Q: What does r2SCAN meta-GGA give for SrCaHf2O6 (space group Imm2) (remark: without LO-TO splitting)?
A: The top zone-centre optical mode is 816 cm⁻¹.

Task: estimate the DFT (PBEsol) result for HfIr2Cu (space group I4/mmm, #139) (remark: without LO-TO splitting).
Answer: top zone-centre optical mode 186 cm⁻¹

Q: What does r2SCAN+D3(BJ) give for In5NP3As (space group Imm2, #44) (-1% [100] uniaxial strain)?
A: The strain energy Es is 0.718 meV atom⁻¹ and the longitudinal stress in uniaxial tension (+) or compression (−) is -0.983 GPa.

Task: estimate the r2SCAN meta-GGA result for MgLiCuZn (space group F-43m).
Answer: lowest Γ-point phonon frequency excluding acoustic modes (imaginary reported as negative) 95.82 cm⁻¹